Computed values

Compound & Space group & Functional & Magnetic moment [μB per atom] \\
\hline
Zr$_6$Ga$_2$O & Fm$\bar{3}$m & r²SCAN & 0.00 \\